DFT results

According to RPBE, Si-for-Co substitution at the B20 CoSi(001)‖Ti(0001) coincidence interface (one antisite atom per 1.15 nm², matched at 6:15 surface cells, rotated by 0°, Ti strained by 3.4% and -0.5%) (remark: the same calculation in r2SCAN missed its lab check; an idealized interface, with no sites tried inside the Ti; the partner has distorted; a lower, rearranged form isn't counted; the interface was relaxed in a higher electronic state; the conductor would break within itself first) has a Rice-Wang change in the work of separation per antisite atom (negative if embrittling) (antisite atom on the Ti fracture surface) of -1.04 eV.